First-principles data

ωB97M-V//r2SCAN+rVV10 gives the reaction Ni* + F* + H(Me2amd)(g) → Ni(Me2amd)* + HF(g) (Me2amd = N,N'-dimethylacetamidinate) at a top Ni atom (originally bonded to 5 F) on NiF₂ (110) (1.20 nm² cell) (remark: not checked against measurements) a reaction energy of the ligand's uptake of -0.83 eV. DD-r2SCAN predicts that the Cl-In pair (Cl_Se–In_Zn) in zincblende ZnSe (F4̄3m) (in its lowest form at each charge) (remark: the pair may not be bound; not checked against measurements) has a lowest principal value of the elastic dipole (positive if it expands the crystal) (charge +2, Fermi level at the valence band top) of 8.7 eV, a middle principal value of the elastic dipole (positive if it expands the crystal) (charge +2, Fermi level at the valence band top) of 9.6 eV and a highest principal value of the elastic dipole (positive if it expands the crystal) (charge +2, Fermi level at the valence band top) of 9.6 eV. harmonic transition-state theory on rev-vdW-DF2 predicts that the reaction Al(CH3)2Cl* + ZrI4* → Al(CH3)2ClI* + ZrI3* on Al-terminated D023-ZrAl3(110) (remark: this method missed its lab check on barriers; only an estimate, as no saddle converged) has a log10 of the forward rate constant in s⁻¹ (200 °C, per site at unit coverages) of 2.1, a log10 of the forward rate constant in s⁻¹ (300 °C, per site at unit coverages) of 4.1, a log10 of the forward rate constant in s⁻¹ (400 °C, per site at unit coverages) of 5.5 and a log10 of the backward rate constant in s⁻¹ (300 °C, per site at unit coverages) of 8.6. BEEF-vdW on rev-vdW-DF2 geometries predicts that an ordered monolayer of the sulfonic acid C4H10O3S (R-SO3H → RSO3* + H*, R = butyl, H* on a surface anion) on adsorbate-free rutile-type SnO₂(110) (remark: not checked against measurements; sensitive to the slab's thickness; a small difference, which magnifies errors; at one density or more, not every molecule is bonded to the surface) has a reaction energy per added molecule (on going from 3.11 to 4.66 per nm², negative if favourable) of -0.7 eV. r2SCAN+rVV10 gives a Cl atom (in BCl2; bonded to B, and to Si of the surface) of reacted BCl3 (split into BCl2 (on C and Si) and Cl (on Si)) on clean 4H-SiC(112̄0) surface (coverage 0.93 per nm²) (remark: other products may be lower) a bond length Cl-B of 1.84 Å, a bond length Cl-Si (to the surface) of 2.33 Å and a height above the adsorbate-free surface's top heavy atom of 1.8 Å. HSE06 predicts that Ca-Ta co-doped m-ZrO₂ (P21/c), 6.25 cat% Ca and 12.5 cat% Ta (stress-free, one quasi-random Zr26Ta4Ca2O64 cell) (remark: not checked against measurements) has a calculated band gap (counting any defect levels) of 5.09 eV. r²SCAN gives an O atom (bonded to 1 In and 2 Ga; to 2 In and 2 Ga without the defect; 3.81 Å from the defect) at an O vacancy (charge 0; the missing O was bonded to 4 In; nearest metals In at 2.0 Å, In at 2.1 Å, In at 2.2 Å, In at 2.6 Å and Ga at 3.5 Å) in amorphous phase of In-Ga-Zn-O with 3:1:2 cation stoichiometry (remark: not checked against measurements; a learned potential made the glass; includes a lasting rearrangement of the glass; with the core hole its sign may differ) an initial-state O 1s binding-energy shift (relative to its element's mean in the defect-free film) of 0.58 eV and an initial-state O 1s binding-energy shift (relative to the same atom without the defect) of 0.09 eV. r²SCAN predicts that Ru (Fm-3m) (in uniaxial strain normal to (111), lateral lattice held) (remark: run without spin, though a magnetic state lies lower at the highest stress; past the first instability in r2SCAN) has a distance between the Ru-Ru neighbours that the load stretches most (at 24% tensile strain) of 3.119 Å.